Computed values

According to GGA-PBEsol, Ga4Al3N3Sb4 (R3m) has a volume per atom of 20.0 A^3/atom.

According to GGA-PBEsol, AuIn4La12Pd (P-62m) has a volume per atom of 30.1 A^3/atom.

At the GGA-PBEsol level, Ge2Mn3Zn (P6/mmm) shows a volume per atom of 14.4 A^3/atom.

According to GGA-PBEsol, CuNi2Pb (Fm-3m) has a volume per atom of 13.5 A^3/atom.